First-principles data

crystal	symmetry	case	method	remark	result
RbK2Cu3As2	R-3m	-	PET-MAD-S 1.6 (machine-learned potential)	-	compression modulus 28 GPa
Pb3MnBi2O9	P-3m1	-	DFT (PBEsol)	-	average volume per atom 14.2 Å^3/atom
Au5Zn3	P4/mmm	+0.5% biaxial strain in the (001) plane	r2SCAN meta-GGA	-	average volume per atom 16.2 Å^3/atom
CrSn2	P6_222	biaxially strained by +1.5% in the (0001) plane	PBEsol+DMFT	-	long-time d-shell moment in the paramagnet (maximum over sites) 3.484 Bohr magnetons; largest instantaneous d-shell magnetic moment 3.740 Bohr magnetons
YRh2GaSi	P4/nmm	-	MVS	-	N(E) within ~0.2 eV of E_F 0.598 states/eV per atom
NbInF3	Pm-3m	lattice parameters set to VInF3 values	r2SCAN meta-GGA	doubtful: a missing or small moment may come from starting with too little spin, or none	theoretical electronic band gap 0.00 eV
Hf2CrMoN2	Amm2	-	AM05	doubtful	spin polarisation of the electronic states near the Fermi level 17.91 %
CsLaAs	Imm2	-	DFT-LDA	-	theoretical electronic band gap 0.00 eV
Cu2In5	C2/m	-	DFT (PBEsol)	-	lowest Γ-point phonon frequency excluding acoustic modes (imaginary reported as negative) 17.77 1/cm
TiSn3S8	R-3m	-	PBEsol0	-	theoretical electronic band gap 2.06 eV
RuCo3Si8	Cmmm	external pressure of 12 GPa	DFT (PBEsol)	-	average volume per atom 12.4 Å^3/atom
ordered W1.5Mo1.5Ni	P4mm	-	MACE-MPA-0 (machine-learned potential)	-	average volume per atom 14.6 Å^3/atom